Formula	Case	Functional	Remark	Result
amorphous SiO2 film surface with an areal OH density of 4.1/nm²	reaction RuCpEt(CO)2 → Ru(C5H5)Et(CO)* + CO (RuCpEt(CO)2 = dicarbonyl(cyclopentadienyl)(ethyl)ruthenium) at a full inhibitor layer of bis(dimethylamino)dimethylsilane (bound by SiMe2(NMe2)2 + H* → SiC4H12N* + C2H7N; 2.1 per nm²), less one molecule per cell,, cell footprint 1.45 nm²	r2SCAN+rVV10	not checked against measurements; from a constrained structure, not a true saddle; one patch of a glass that a learned potential made; the reference layer relaxed to a lower form; the slab has a lower form	energy of the transition state with respect to the separated reactants 1.91 eV; Ea from the adsorbed state 2.68 eV; transition-state energy difference between the inhibited and uninhibited surfaces (inhibited − uninhibited, each at its best site) 0.57 eV
Ru (0001), bare	bis(ethylcyclopentadienyl)ruthenium adsorbed on a full inhibitor layer of (diethylamino)trimethylsilane (bound by SiMe3(NEt2) → SiC7H18N* + ½ H2; 1.9 per nm²), cell footprint 1.57 nm²	transition-state theory on optB88-vdW//r2SCAN+rVV10	not checked against measurements; with estimated vibrations	Arrhenius activation energy of molecular desorption at 250 °C 0.70 eV; log10(k_des/s⁻¹) for molecular desorption at 150 °C 9.9; log10(k_des/s⁻¹) for molecular desorption at 250 °C 11.5; log10(k_des/s⁻¹) for molecular desorption at 350 °C 12.6
hydroxylated wurtzite ZnO(0001) (5.6 bridging OH/nm²)	reaction O-[C3H9Si]* + MoO2Cl2 → O-MoOCl2(O[C3H9Si])* at a full inhibitor layer of (dimethylamino)trimethylsilane (bound by SiMe3(NMe2) + H* → SiC3H9* + C2H7N; 2.8 per nm²), at a gas pressure of 10 Pa, in a 1.44 nm² simulation cell	transition-state theory on HSE06-D3(BJ)//r2SCAN+rVV10	not checked against measurements; from a constrained structure, not a true saddle; other bonds change too; the polar slab has an unscreened field; the top may be a constrained point on the way into the layer; with estimated vibrations	Ea(from adsorbed state, 400 °C) in the Arrhenius rate law 1.00 eV; lg(k/s⁻¹) for the reaction starting from the adsorbed state, 400 °C 3.7; base-10 logarithm of the reverse rate coefficient in s⁻¹ at 400 °C -3.9; lg of the reactive collision probability at the surface at 400 °C -11.1
W (110), bare	reaction MoF6 → MoF5* + F* at a full inhibitor layer of butanethiol (bound by BuSH → C4H9S* + ½ H2; 6.1 per nm²), less one molecule per cell,, at a gas pressure of 10 Pa, in a 1.48 nm² simulation cell	transition-state theory on optB88-vdW//r2SCAN+rVV10	not checked against measurements; an unconfirmed saddle; the inhibitors move aside, over an unknown barrier; the reference layer relaxed to a lower form; with estimated vibrations	base-10 logarithm of the reverse rate coefficient in s⁻¹ at 400 °C 8.8; log10 of the forward rate per site in s⁻¹ at 400 °C, ignoring the reverse reaction 4.1
amorphous HfO2 with 6.7 OH per nm²	reaction O-H* + ZrCp(NMe2)3 → O-Zr(C5H5)(NMe2)2* + HNMe2 (ZrCp(NMe2)3 = (cyclopentadienyl)tris(dimethylamido)zirconium) at a full inhibitor layer of butanethiol (bound by BuSH + OH* → C4H9S* + H2O; 3.3 per nm²), less one molecule per cell,, 1.19 nm² cell	ωB97M-V//r2SCAN+rVV10	not checked against measurements; an unconfirmed saddle; one patch of a glass that a learned potential made	energy of the transition state with respect to the separated reactants -0.71 eV; Ea from the adsorbed state 0.42 eV
wz-CoO(0001) with 5.7 bridging OH nm⁻², as a model of the native oxide on cobalt	reaction Ru(tmm)(CO)3 → C7H5O3Ru* + H* (by C-H scission, and then H2O leaves to the gas; Ru(tmm)(CO)3 = tricarbonyl(trimethylenemethane)ruthenium) at a full inhibitor layer of aniline (bound by aniline + OH* → C6H6N* + H2O; 3.6 per nm²), at a gas pressure of 10 Pa, in a 1.40 nm² simulation cell	transition-state theory on r2SCAN+rVV10	not checked against measurements; an upper limit; from a constrained structure, not a true saddle; other bonds change too; with estimated vibrations	base-10 logarithm of the reverse rate coefficient in s⁻¹ at 250 °C 11.2
bare Cu(111)	reaction [C4H9S]* + AlH3(NMe3) → [C4H9S]AlH3* + NMe3 (AlH3(NMe3) = trihydrido(trimethylamine)aluminium) at a full inhibitor layer of butanethiol (bound by BuSH → C4H9S* + ½ H2; 6.1 per nm²), 1.48 nm² cell, gas at 10 Pa	transition-state theory on rev-vdW-DF2//r2SCAN+rVV10	not checked against measurements; a higher saddle may lie on the way; with estimated vibrations	log10 of the net rate per site in s⁻¹ at 150 °C, ignoring competing reactions -28.3; log10 of the net rate per site in s⁻¹ at 250 °C, ignoring competing reactions -22.9; log10 of the net rate per site in s⁻¹ at 350 °C, ignoring competing reactions -19.2
model native oxide of W: a-WO3, 4.1 OH nm⁻²	reaction O-H* + Ru(PhEt)(Et-chd) → O-Ru(Et-chd)(PhEt·H)* (Ru(PhEt)(Et-chd) = (1-ethyl-1,4-cyclohexadiene)(ethylbenzene)ruthenium), at a gas pressure of 10 Pa, in a 1.46 nm² simulation cell	transition-state theory on HSE06-D3(BJ)//r2SCAN+rVV10	r2SCAN+rVV10 missed its lab check on sticking probabilities; a lower path may exist; an electron probably moves on adsorption; crowded by its periodic images; its electronic state is in doubt; one patch of a glass that a learned potential made; the adsorbed molecule is an ion; the path runs on past a lower product; the product can fall back, so it assumes a further step that takes 1 s; with estimated vibrations	log10 of the net rate per site in s⁻¹ at 150 °C, ignoring competing reactions -5.0; log10 of the net rate per site in s⁻¹ at 250 °C, ignoring competing reactions -4.2; log10 of the net rate per site in s⁻¹ at 350 °C, ignoring competing reactions -4.4; log10 of the net rate per site in s⁻¹ at 450 °C, ignoring competing reactions -5.7
amorphous Al2O3 film surface with an areal OH density of 7.2/nm²	reaction O-H* + InCp → O-In* + CpH (InCp = (cyclopentadienyl)indium) at a full inhibitor layer of (dimethylamino)trimethylsilane (bound by SiMe3(NMe2) + H* → SiC3H9* + C2H7N; 2.7 per nm²), less one molecule per cell,, at a gas pressure of 10 Pa, in a 1.11 nm² simulation cell	transition-state theory on r2SCAN+rVV10	not checked against measurements; one patch of a glass that a learned potential made; the slab has a lower form; with estimated vibrations	log10 of the net rate per site in s⁻¹ at 150 °C, ignoring competing reactions 1.1; log10 of the net rate per site in s⁻¹ at 250 °C, ignoring competing reactions 0.9; log10 of the net rate per site in s⁻¹ at 350 °C, ignoring competing reactions 0.8
clean TiN(100) surface	reaction [C4H11O3Si]* + Mo(CO)6 → [C4H11O3Si]Mo(CO)5* + CO at a full inhibitor layer of butyltrihydroxysilane (bound by Si(nBu)(OH)3 → SiC4H11O3* + ½ H2; 5.6 per nm²), less one molecule per cell,, at a gas pressure of 10 Pa, in a 1.78 nm² simulation cell	transition-state theory on r2SCAN+rVV10	not checked against measurements; a higher saddle may lie on the way; a structure isn't fully relaxed; from a constrained structure, not a true saddle; its electronic state is in doubt; with estimated vibrations	Ea(from adsorbed state, 250 °C) in the Arrhenius rate law 2.75 eV; log10 of the prefactor of the reaction from the adsorbed state in s⁻¹ at 250 °C 10.6; lg(k/s⁻¹) for the reaction starting from the adsorbed state, 250 °C -15.9
a-Si3N4 with an areal density of 4.3 per nm² for NH2 and 4.3 per nm² for NH	reaction CCTBA → Co2(CO)5(C6H10)* + CO (CCTBA = dicobalt hexacarbonyl tert-butylacetylene), at a gas pressure of 10 Pa, in a 1.16 nm² simulation cell	transition-state theory on HSE06-D3(BJ)//r2SCAN+rVV10	r2SCAN+rVV10 missed its lab check on sticking probabilities; a lower, reacted state exists; its edge-sharing tetrahedra may be unusually reactive; its electronic state is in doubt; one patch of a glass that a learned potential made; the adsorbed and transition states count from slightly different forms of the surface; the reference surface relaxed to a lower form; the slab has a lower form	log10 of the net rate per site in s⁻¹ at 150 °C, ignoring competing reactions -4.3; log10 of the net rate per site in s⁻¹ at 250 °C, ignoring competing reactions -3.6; log10 of the net rate per site in s⁻¹ at 350 °C, ignoring competing reactions -3.0; log10 of the net rate per site in s⁻¹ at 450 °C, ignoring competing reactions -2.6
NH2/H-terminated Si(100)-(2×1) (one of each per dimer, all NH2 on the same side of the dimer row)	reaction Si-H* + RuO4 → Si-(RuO4·H)*, at a gas pressure of 10 Pa, in a 1.18 nm² simulation cell	transition-state theory on r2SCAN+rVV10	this method missed its lab check on sticking probabilities; a lower path may exist; a lower, reacted state exists; an electron probably moves on adsorption	log10 of the net rate per site in s⁻¹ at 150 °C, ignoring competing reactions 4.3; log10 of the net rate per site in s⁻¹ at 250 °C, ignoring competing reactions 4.3; log10 of the net rate per site in s⁻¹ at 350 °C, ignoring competing reactions 4.2; log10 of the net rate per site in s⁻¹ at 450 °C, ignoring competing reactions 4.1